At the DFT (LDA) level, the (110) surface of Mn2As2O7 [C2/m] (15.7 Å film) (remark: not the ground state) shows an ionization potential (IP) of 4.96 eV.

According to rVV10, WMo2VSe8 [Pmm2] has a unit-cell parameter a of 3.358 Å, a lattice parameter b of 12.98 Å and a unit-cell edge length c of 5.828 Å.

At the hybrid DFT (HSE06) level, the point defect Al_Ir[0] in IrCuAl6 [P4/mmm] (supercell size: 32 atoms) shows an average DOS within approximately ±0.4 eV of the Fermi level of 0.300 states/eV per atom.

At the DFT (PBEsol) level, Sr3CaZn2 [P4mm] shows a formation energy per atom of -0.12 eV per atom.

According to r2SCAN+SOC, the point defect Yb_Bi[0] in YbPdBi [F-43m] (supercell size: 24 atoms) has an average DOS within approximately ±0.4 eV of the Fermi level of 4.155 states/eV per atom.

According to DFT (r2SCAN), a (110)-cut slab of Ta3Nb4Rh (thickness ≈ 9 Å, Mo substituted for the outermost Nb) has an average DOS within approximately ±0.2 eV of the Fermi level of 0.972 states/eV per atom.

According to DFT (PBEsol), the SrAs (11-20) surface [P-6m2] (9.6-Å-thick slab) has a surface energy of 0.83 J m-2.

According to optB88-vdW, the CaPdBi (110) surface [F-43m] (7.1-Å-thick slab) has an average DOS within approximately ±0.2 eV of the Fermi level of 0.846 states/eV per atom.

At the r2SCAN+SOC level, the point defect Mo_W[0] (next to 2 Mo and 6 W) in W8Mo [I4/mmm] (27-site supercell, μ_W at the W-rich limit) shows a formation energy of 0.01 eV.

According to DFT (PBEsol), the ScInSe2 (11-20) surface [R3m] (7.6-Å-thick slab) has an electron affinity of 4.06 eV.

At the B3LYP level, the point defect Pb_Si in BaCuSi2P3 [P2_1/m] (1 out of 8) shows a calculated largest eigenvalue gap in the neighborhood of the Fermi level of 1.615 eV and a calculated E_gap (HOMO-LUMO) of 1.615 eV.

According to r2SCAN+SOC, HfZr2 [P6/mmm] has an average DOS within approximately ±0.4 eV of the Fermi level of 0.816 states/eV per atom.

According to MACE-MPA-0 (machine-learned potential), Ir8Rh2Co [C2/m] has a minimum optical phonon frequency ω_min at the Γ point (imaginary modes negative) of 108.0 cm⁻¹.

At the DFT (PBEsol) level, Co8Ga [I4/mmm] (remark: without LO-TO splitting) shows a highest-frequency Γ mode without LO–TO splitting of 289 cm⁻¹.

According to optPBE-vdW, the Sc2NS (11-20) surface [P6_3/mmc] (6.6-Å-thick slab) has an average DOS within approximately ±0.2 eV of the Fermi level of 0.567 states/eV per atom.

According to AM05, the point defect C_i[0] in Sc2SeS [R3m] (52-atom simulation cell, with respect to the elemental phases) (remark: doubtful: it includes the strain energy of another functional's geometry) has a formation energy of 3.05 eV.

According to DFT (PBEsol), the point defect Mn_Ti (site 5 of 5) in HfTi5C2N4 [Pmm2] (1 out of 20) has a substitution energy E_sub of 3.51 eV.

According to r2SCAN0, Li2FeBr4 [Cmmm] (remark: doubtful) has a calculated largest eigenvalue gap in the neighborhood of the Fermi level of 4.674 eV.

According to r2SCAN+rVV10, the point defect C_P (site 1 of 2) in Al5P2As2Sb [R3m] (1 out of 8) (remark: doubtful: the moment doesn't fit the electron count, so bands are partly filled on this k-mesh) has a calculated largest eigenvalue gap in the neighborhood of the Fermi level of 0.368 eV and a calculated E_gap (HOMO-LUMO) of 0.000 eV.

According to DFT (PBEsol), the point defect N_i[0] in PdIn2 [I4/mcm] (supercell size: 24 atoms) has an average DOS within approximately ±0.4 eV of the Fermi level of 0.391 states/eV per atom.

According to r2SCAN+D3(BJ)-ATM, the point defect V_C[0] (site 2 of 2) in Ti5NbC2N4 [P3m1] (48-atom simulation cell, with respect to the elemental phases) has a formation energy of 1.40 eV.

At the DFT (r2SCAN) level, the point defect C_N (site 2 of 3) in Nb2MoN3 [P-6m2] (1 out of 24) shows a unit-cell parameter a of 2.952 Å, a unit-cell edge length c of 16.63 Å, a mean distance between the dopant and its 6 nearest neighbours of 2.192 Å and a relative variation of the volume per atom of 0.129 %.

According to HSE06+D3(BJ), an ultrathin sheet of AcFBrI [R3m] (3-layer) (remark: doubtful) has an electron affinity of 2.72 eV.

According to hybrid DFT (HSE06), the InTaO4 (001) surface [C2/m] (6.6-Å-thick slab) has an ionization potential (IP) of 9.07 eV.